{"compound": "reaction chain-C6* → CCCC* + C2* on Ni-terminated δ-Ni2Si(100) (axes b < a < c)", "system": "chain-C6: a chain of bare carbon atoms", "method": "harmonic transition-state theory on r²SCAN+rVV10//rev-vdW-DF2", "remark": "the same calculation in rev-vdW-DF2 missed its lab check on barriers", "200 °C forward rate constant, log10(k/s⁻¹)": -1.3, "300 °C forward rate constant, log10(k/s⁻¹)": 1.1, "400 °C forward rate constant, log10(k/s⁻¹)": 2.7, "log10 of the backward rate constant in site⁻¹ s⁻¹ at 300 °C and unit coverages": 3.1}
{"compound": "β-Si3N4(0001) (6.0 NH2/nm², 6.0 NH/nm²)", "system": "Cl atom (bonded to Ta) of intact adsorbed TaCl5, adsorbed at a surface density of 0.67 × 10¹⁴ per cm²", "method": "r²SCAN on r²SCAN+rVV10 geometries", "remark": "a bond of the surface opens", "Q_Bader of Cl (ground state) [e]": -0.57, "Bader charge on Cl in the core-hole state, including the charge of the hole [e]": 0.07, "extra electrons in the adsorbate's Bader volumes with the core hole relative to the ground state (overestimate of charge transfer)": 0.26}
{"compound": "P in place of one Si atom 5.4 Å below the Si-terminated C49-TiSi2(021) surface", "system": "axes a < c < b", "method": "rev-vdW-DF2", "remark": "this method missed its lab check on pure metals; the real surface would probably be partly covered by its own adatoms", "substitution energy of P for Si (P referenced to gas-phase PH3 minus 3/2 H2, Si to solid Si) [eV]": -0.62}
{"compound": "free-standing (-111) slab of monoclinic (P21/c) ZrO2 with 6 cation layers", "system": "adsorbate-free, 1 Sr substituted for Zr and 1 O removed per 44 Å² cell, Sr one cation layer below the outermost", "method": "r²SCAN+rVV10", "remark": "not checked against measurements", "mean CN_eff(Sr)": 7.3, "mean Sr bond distance [angstrom]": 2.469, "⟨q_Bader⟩ of Sr [e]": 1.59, "d_min(Sr–V_O) [angstrom]": 1.79, "mean bond-vector change far from the dopant atoms [angstrom]": 0.03}